Simulation summary

1. low quartz (silicon(IV) oxide), point defect N_i, net magnetization 1 μB (q = -2), 0 μB (q = -3), metastable geometry for q = -2: HSE06 hybrid DFT (remark: one charge is never the lowest (negative U); an unsure charge correction) transition level above valence band (-2/-3) 5.49 eV, transition level below conduction band (-2/-3) 2.33 eV
2. amorphous InGaZnO4 quenched at 3 K/ps, O atom (bonded to 2 In and 1 Ga; 3.21 Å from the defect) at an O vacancy (charge 0; the missing O was bonded to 1 In and 2 Ga; nearest metals Ga at 1.5 Å, Ga at 1.7 Å, In at 2.4 Å, In at 3.2 Å and Ga at 3.6 Å): LAK on r2SCAN geometries (remark: such values missed their lab check; a learned potential made the glass) quadrupole coupling C_Q of ¹⁷O 5.35 MHz
3. SiI2⁻ formation by electron attachment to gas-phase SiHI2 with loss of a neutral hydrogen atom: B2GP-PLYP-D3(BJ)//ωB97X-D3(BJ) (remark: not checked against measurements) thermochemical threshold energy at 0 K 0.34 eV
4. bare Ru(0001), ordered monolayer of the carboxylic acid C12H24O2 (R-COOH → RCOO* + ½ H2, R = undecyl), 3.97 molecules per nm², 1 per cell: rev-vdW-DF2 (remark: this kind of calculation missed its lab check; such tilts were far too large) tilt of the tails from the surface normal 47 degrees
5. amorphous HfO2 with a surface OH density of 6.7 nm⁻², N atom (bonded to H and 2 C; donating an H bond to O) of intact adsorbed imidazole, at a coverage of 0.84/nm²: PBEsol ΔSCF on r2SCAN+rVV10 geometries (remark: its lab check passed, but had no case like this; one small patch, and a learned potential made the glass) core-level N 1s binding energy (from the vacuum level of the adsorbate-free surface, calibrated to one measured line) 405.80 eV
6. non-crystalline SiO2 layer over a non-crystalline InGaZnO4 underlayer, In atom (bonded to 5 O at 1.99 to 2.34 Å; 2.9 Å from the defect's centre; 0.5 Å into the amorphous SiO2 from the interface) at an O vacancy with added Cl (charge +1; 0.6 Å into the amorphous InGaZnO4 from the interface) in a stack: HSE06 ΔSCF (remark: atoms' shifts narrowly missed their lab check; one small model of the interface; includes a wider rearrangement of the stack) core-level In 3d binding-energy shift (relative to the same atom without the defect) 0.45 eV